{"formula": "ordered Mg0.5Zn0.5S0.75Se0.25", "sg": "Pm, no. 6", "case": "+0.8% strain applied along the [010] axis", "xc": "r2SCAN", "maximum first-shell bond length around selenium [Å]": 2.557, "average transverse strain [%]": -0.252}
{"formula": "ordered Nb2CSe0.5S0.5Te", "sg": "Cm, no. 8", "case": "+1% (100) biaxial strain", "xc": "r2SCAN+D3(BJ)", "maximum first-shell bond length around selenium [Å]": 2.625, "out-of-plane strain normal to (100) [%]": -0.501}